Computed values

Co7Cu in Fm-3m
functional: GGA-PBEsol
average volume per atom: 10.5 Å3/atom

LiYbTe2 in R-3m
functional: r²SCAN
average volume per atom: 27.9 Å3/atom

Co2PdPtNi8 in C2/m
functional: GGA-PBEsol
average volume per atom: 11.2 Å3/atom

IrCr2BiO8 in Cmmm
functional: GGA-PBEsol
average volume per atom: 10.9 Å3/atom